Computed values

We ran HSE06 on Mn on Hf's site in HfZrO4 (space group P-1) (an ordered alloy) (remark: this method missed its lab check) and found that its lowest stable charge state is -2 e.
When the band of the Si-O stretch of OH bonded to Si (the lower in wavenumber of 2 such; one mode per cell) at the reacting site after the step O-H* + O-Hf(OH)3* → (O)2Hf(OH)2* + H2O (earlier: HfCl4 binds at O-H and loses Cl as HCl, then H2O replaces the grafted group's Cl with OH, releasing HCl (three times)) on amorphous SiO2 with a surface OH density of 4.1 nm⁻² (1.5 nm² cell) is calculated with PBEsol (remark: one small patch, and a learned potential made the glass; the product may have lower forms), the mean bond distance of the stretching bonds is 1.601 Å.
We ran HSE06 on Al on a lattice site complexed with Mg on a lattice site in cubic C (space group Fd-3m, no. 227) (charge 0, spin 1/2, about Cs symmetry, nucleus: Mg with 9 C at 1.82 to 2.09 Å and 1 Al at 2.16 Å, part of the defect, 3.59 Å from the atom with the most spin) and found that its ²⁵Mg quadrupolar coupling constant C_Q is 8.75 MHz, its EFG asymmetry parameter η is 0.64, its net unpaired spin inside the atomic Voronoi polyhedron is 0.007 electrons, its N_s↑ − N_s↓ in the atom's PAW sphere is -0.001 electrons, its PAW-sphere p spin population of the atom is 0.003 electrons and its atomic d spin population ρ_d (PAW sphere) is 0.005 electrons.
When Ru(cymene) adsorbed on Ru(10-15) precovered with 8.9 O per nm² (1.69 nm² cell, cymene: p-cymene) is calculated with rev-vdW-DF2 (remark: the layer has a lower arrangement that the search missed; the search may have missed a lower arrangement of the layer), the sum of net atomic Bader charges over the adsorbate is 0.59 e, the ΔΦ_ads is -0.88 eV and the upper end of the adsorbate's harmonic vibrational spectrum is 3112 cm^-1.